First-principles data

[r2SCAN+rVV10] hydroxyl-terminated hexagonal La2O3(0001) with a surface OH density of 10.0 nm⁻², reaction OH* + aniline → NHPh* + H2O (surface group's replacement), surface supercell of 1.20 nm² (remark: the product isn't quite the equation's): interatomic distance of the newly created La-N bond in the reaction product = 2.70 Å